Computed values

Cu(111) + 6.1 Cl/nm² (adsorbed on the bare surface), 0.66 nm² supercell / r²SCAN+rVV10 / mean Bader charge (added Cl bonded to 3 Cu, in an fcc hollow) -0.52 e / mean Cl-Cu bond length (added Cl bonded to 3 Cu, in an fcc hollow) 2.359 Å
a-InGaZnO4 (6.9 OH/nm²), tetrakis(dimethylamido)hafnium adsorbed on a full inhibitor layer of aniline (bound by aniline + OH* → C6H6N* + H2O; 4.3 per nm²), in-plane cell area 1.16 nm², pressure of the gas 10 Pa / transition-state theory on rev-vdW-DF2//r²SCAN+rVV10 (remark: not checked against measurements; one patch of a glass that a learned potential made; the slab has a lower form; with estimated vibrations) / log10 of the equilibrium fractional coverage by the intact molecule, ignoring reactions (250 °C) -9.4